First-principles data

Q: What does MACE-MPA-0 (machine-learned potential) give for Nb2IrPdSi2 (Pmc21)?
A: The shear modulus (Hill average) is 94.47 GPa, the Young's modulus (Hill average) is 248.7 GPa, the Poisson's ratio (Hill average) is 0.316, the longitudinal speed of sound in a polycrystal is 5.913 km/s, the transverse speed of sound in a polycrystal is 3.065 km/s and the elastic Debye temperature is 415.3 K.